Simulation summary

r2SCAN+rVV10 predicts that Rb2SeSO5 (P1) has a computed min. direct gap of 4.176 eV.
N12 gives MoAs (No. 187) (lattice fixed to that of MoP) a N(E) within ~0.2 eV of EF of 0.373 states/eV per atom and a ⟨vF⟩ of 6.315 10⁵ m/s.
DFT (r2SCAN) predicts that Rh2CuTi3 (No. 65) (remark: without LO-TO splitting) has a highest-frequency Γ mode without LO–TO splitting of 265 cm^-1.
MACE-MPA-0 (machine-learned potential) gives MnFeNiGa (No. 216) a K0 of 154 GPa.